Simulation summary

Compound & Space group & System & Method & Remark & Result & experiment \\
\hline
Mo$_3$SSe$_7$Ti & #6 & - & r2SCAN+D3(BJ) & - & average DOS within approximately ±0.4 eV of the Fermi level 0.350 states/eV per atom & - \\
CS2 & Cmce & - & HSE06+D3 & - & maximum distance from S to its first-shell neighbors 1.542 Å & - \\
Mo$_4$Nb$_3$Ta$_2$ & #164 & - & DFT (r2SCAN) & - & density ρ 11.26 g cm⁻³; avg. NN distance r$_{NN}$ 2.742 Å; unit-cell edge length a 4.555 Å; lattice parameter c 8.408 Å; ⟨d⟩ from the Ta site to its 14 NNs 2.977 Å & - \\
BaIn3 & Pm-3m & - & WC & - & average volume per atom 30.2 Å3/atom & - \\
MoRu$_4$V$_5$ & #123 & - & DFT (PBEsol) & - & average DOS within approximately ±0.2 eV of the Fermi level 1.191 states/eV per atom; shear modulus (VRH average) 105.1 GPa; isotropic Young's modulus in the Voigt–Reuss–Hill (VRH) scheme 278.9 GPa; elastic stiffness constant C$_{11}$ 409.8 GPa; elastic stiffness constant C$_{12}$ 196.0 GPa; elastic stiffness constant C$_{13}$ 198.1 GPa & - \\
Ag$_2$Mn$_2$O$_6$Zn & #148 & - & DFT (PBEsol) & - & calculated band-gap energy 1.07 eV & - \\
PuGe2 & C2/c & +2.25% uniaxial strain along [001] & DFT (PBEsol) & doubtful: the cells may differ in a second way, such as a distortion that only some of them made, so their differences needn't come from the stated change & unit-cell edge length a 5.579 Å; cell parameter along the b axis 5.571 Å; density ρ 10.48 g cm⁻³; avg. NN distance r$_{NN}$ 2.631 Å; minimum distance from Ge to its nearest neighbors 2.434 Å; maximum distance from Ge to its first-shell neighbors 2.543 Å & unstrained PuGe2 (ThSi2 type, I41/amd): density = 10.98 g/cm³ (Ge-rich, X-ray density) \\
HfNaNbO$_6$Sr & #216 & (001) in-plane biaxial strain of +3% & DFT (r2SCAN) & - & average volume per atom 13.7 Å3/atom & - \\